TiNiGe (space group P31m, trigonal), neutral Ge monovacancy (V$_\text{Ge}$) (next to 6 Ni and 3 Ti), supercell of 27 atoms | HSE | density of states within about 0.4 eV of the Fermi energy 0.450 states/eV per atom
ScPd$_{5}$In$_{2}$ (space group I4/mmm, tetragonal), neutral N interstitial (N$_\text{i}$), supercell of 32 atoms | SCAN+rVV10 | density of states within about 0.4 eV of the Fermi energy 0.318 states/eV per atom